Compound  Space group  Method  Result
orthorhombic PdRh2Zr3  Cmmm, orthorhombic  DFT (r2SCAN)  mean Bader basin volume V_Bader of Zr 13.9 Å3; mean Bader basin volume V_Bader of Rh 22.3 Å3; mean Bader basin volume V_Bader of Pd 21.5 Å3
tetragonal UNa2GeO6  P42/m, tetragonal  DFT (r2SCAN)  mean Bader basin volume V_Bader of Na 8.9 Å3; mean Bader basin volume V_Bader of U 14.7 Å3; mean Bader basin volume V_Bader of Ge 8.0 Å3; mean Bader basin volume V_Bader of O 16.6 Å3
orthorhombic Ga4Pt2Sr  Pnma, orthorhombic  DFT (r2SCAN)  mean Bader basin volume V_Bader of Sr 16.7 Å3; mean Bader basin volume V_Bader of Pt 24.5 Å3; mean Bader basin volume V_Bader of Ga 15.6 Å3
Ba4H4ICl3  P4mm  r2SCAN+rVV10  mean Bader basin volume V_Bader of Ba 26.4 Å3; mean Bader basin volume V_Bader of H 11.9 Å3; mean Bader basin volume V_Bader of I 46.1 Å3; mean Bader basin volume V_Bader of Cl 32.1 Å3
orthorhombic ZrMgSb2  Imm2, orthorhombic  r2SCAN+rVV10  mean Bader basin volume V_Bader of Mg 6.7 Å3; mean Bader basin volume V_Bader of Zr 16.3 Å3; mean Bader basin volume V_Bader of Sb 39.9 Å3
cubic SnZnCa2  Fm-3m, cubic  DFT (r2SCAN)  mean Bader basin volume V_Bader of Ca 15.3 Å3; mean Bader basin volume V_Bader of Zn 30.1 Å3; mean Bader basin volume V_Bader of Sn 45.5 Å3
Ba6Au3N2  I4/mmm  DFT (r2SCAN)  mean Bader basin volume V_Bader of Ba 30.8 Å3; mean Bader basin volume V_Bader of Au 47.3 Å3; mean Bader basin volume V_Bader of N 21.7 Å3
KSr2PuBr8  P2/m  r2SCAN+U  mean Bader basin volume V_Bader of K 21.9 Å3; mean Bader basin volume V_Bader of Sr 20.3 Å3; mean Bader basin volume V_Bader of Pu 21.8 Å3; mean Bader basin volume V_Bader of Br 45.0 Å3